Simulation summary

[HSE06] CdBeSe2 in Pna21, native Cd interstitial (Cd_i): double donor level (+2/+1) above Ev = 1.89 eV, double donor level (+2/+1) below Ec = 0.93 eV, donor level (+1/0) above Ev = 2.22 eV, donor level (+1/0) below Ec = 0.59 eV
[r2SCAN with HSE06 band edges] ZnS in P3m1, native Zn interstitial (Zn_i) (remark: further charges may be stable): double donor level (+2/+1) above Ev = 2.27 eV, double donor level (+2/+1) below Ec = 1.11 eV, donor level (+1/0) above Ev = 2.36 eV, donor level (+1/0) below Ec = 1.02 eV
[r2SCAN with HSE06 band edges] Er2HfS5 in Pnma, F on S's site, site 8d at 0.1 0.04 0.66 (remark: 4f levels left out): donor level (+1/0) above Ev = 2.05 eV, donor level (+1/0) below Ec = 0.03 eV
[HSE06] Mg2BrCl3 in R-3m, native Mg interstitial (Mg_i) (remark: further charges may be stable): double donor level (+2/+1) above Ev = 4.90 eV, double donor level (+2/+1) below Ec = 1.62 eV, donor level (+1/0) above Ev = 5.52 eV, donor level (+1/0) below Ec = 1.00 eV
[HSE06] wurtzite AlN, Sc–Mg defect pair (ScAl–MgAl): acceptor level (0/−1) above Ev = 0.70 eV, acceptor level (0/−1) below Ec = 4.90 eV
[HSE06] IrPTe in Pbca, vacancy on the Ir sublattice (VIr) (remark: further charges may be stable): acceptor level (0/−1) above Ev = 0.65 eV, acceptor level (0/−1) below Ec = 0.88 eV, double acceptor level (−1/−2) above Ev = 0.93 eV, double acceptor level (−1/−2) below Ec = 0.60 eV, triple acceptor level (−2/−3) above Ev = 1.28 eV, triple acceptor level (−2/−3) below Ec = 0.25 eV
[r2SCAN with HSE06 band edges] wurtzite-derived ZnSiN2, C incorporated on the N sublattice (CN), site at 0.11 0.15 0.41, multiplicity 4, Wyckoff letter a: acceptor level (0/−1) above Ev = 1.86 eV, acceptor level (0/−1) below Ec = 2.99 eV
[HSE06] LiC2O2 in C2/m, vacancy on the C sublattice (VC), 4i site at (0.36, 0, 0.33): donor level (+1/0) above Ev = 0.95 eV, donor level (+1/0) below Ec = 2.75 eV, acceptor level (0/−1) above Ev = 2.97 eV, acceptor level (0/−1) below Ec = 0.73 eV
[r2SCAN with HSE06 band edges] Ba3SiO5 in I4/mcm, As incorporated on the Si sublattice (AsSi) (remark: further charges may be stable): transition level (+1/−1) above Ev = 3.02 eV, transition level (+1/−1) below Ec = 2.00 eV
[r2SCAN with HSE06 band edges] MgZn2S3 in Imm2, vacancy on the S sublattice (VS), Wyckoff 4d, x = 0, y = 0.17, z = 0.26: transition level (+2/0) above Ev = 1.90 eV, transition level (+2/0) below Ec = 1.79 eV, acceptor level (0/−1) above Ev = 3.27 eV, acceptor level (0/−1) below Ec = 0.43 eV, double acceptor level (−1/−2) above Ev = 3.50 eV, double acceptor level (−1/−2) below Ec = 0.20 eV
[DD-RSH-CAM] Cd4BeSe5 in I-4, Se vacancy, site 2c at 0 0.5 0.25: transition level (+2/0) above Ev = 1.46 eV, transition level (+2/0) below Ec = 0.99 eV
[r2SCAN+rVV10 with HSE06 band edges] clausthalite (PbSe), Br incorporated on the Se sublattice (BrSe) (remark: further charges may be stable): donor level (+1/0) above Ev = 0.72 eV, donor level (+1/0) below Ec = 0.00 eV
[r2SCAN with HSE06 band edges] BaZn(BO3)F in P-6, Ho incorporated on the Ba sublattice (HoBa) (remark: 4f levels left out): transition level (+1/−1) above Ev = 4.51 eV, transition level (+1/−1) below Ec = 0.96 eV
[HSE06] Ca3Zn3Te2O12 garnet, N incorporated on the O sublattice (NO): donor level (+1/0) above Ev = 1.24 eV, donor level (+1/0) below Ec = 2.99 eV, acceptor level (0/−1) above Ev = 2.57 eV, acceptor level (0/−1) below Ec = 1.66 eV
[HSE06] Ga2TeS4 in I4/m, Br incorporated on the S sublattice (BrS): transition level (+1/−1) above Ev = 1.60 eV, transition level (+1/−1) below Ec = 0.98 eV
[HSE06] SiSe2 in P21/c, interstitial Se: double acceptor level (−1/−2) above Ev = 2.87 eV, double acceptor level (−1/−2) below Ec = 0.22 eV
[DD-RSH-CAM] LiTaF6 in R-3, S incorporated on the F sublattice (SF) (remark: further charges may be stable): transition level (+3/+1) above Ev = 6.54 eV, transition level (+3/+1) below Ec = 6.49 eV, donor level (+1/0) above Ev = 7.01 eV, donor level (+1/0) below Ec = 6.01 eV, acceptor level (0/−1) above Ev = 8.74 eV, acceptor level (0/−1) below Ec = 4.29 eV
[HSE06] BaWO4-II, N incorporated on the O sublattice (NO), 4e Wyckoff site, (x, y, z) = (0.22, 0.73, 0.55): triple donor level (+3/+2) above Ev = 0.94 eV, triple donor level (+3/+2) below Ec = 4.20 eV, double donor level (+2/+1) above Ev = 1.83 eV, double donor level (+2/+1) below Ec = 3.30 eV, transition level (+1/−1) above Ev = 2.21 eV, transition level (+1/−1) below Ec = 2.92 eV
[HSE06] wurtzite BeO, oxygen divacancy (VO–VO): double donor level (+2/+1) above Ev = 4.01 eV, double donor level (+2/+1) below Ec = 5.57 eV, donor level (+1/0) above Ev = 4.15 eV, donor level (+1/0) below Ec = 5.42 eV, acceptor level (0/−1) above Ev = 7.80 eV, acceptor level (0/−1) below Ec = 1.78 eV
[r2SCAN with HSE06 band edges] Mg3ZnS4 in P-43m, Zn-on-Mg antisite (ZnMg): donor level (+1/0) above Ev = 0.07 eV, donor level (+1/0) below Ec = 4.03 eV
[HSE06] diopside (CaMgSi2O6) in C2/c, vacancy on the O sublattice (VO), 8f site at (0.14, 0.25, 0.68) (remark: further charges may be stable): transition level (+2/0) above Ev = 3.67 eV, transition level (+2/0) below Ec = 3.34 eV
[DD-RSH-CAM] ZnAlPSe in R3m, vacancy on the Zn sublattice (VZn) (remark: further charges may be stable): double acceptor level (−1/−2) above Ev = 1.58 eV, double acceptor level (−1/−2) below Ec = 1.64 eV
[r2SCAN with HSE06 band edges] beta-Ga2O3 in C2/m, native O interstitial (O_i) (remark: further charges may be stable): double acceptor level (−1/−2) above Ev = 3.16 eV, double acceptor level (−1/−2) below Ec = 1.02 eV
[HSE06] Rb2Cu2TiS4 in P42/mcm, H in an interstitial position (H_i): transition level (+1/−1) above Ev = 1.71 eV, transition level (+1/−1) below Ec = 0.92 eV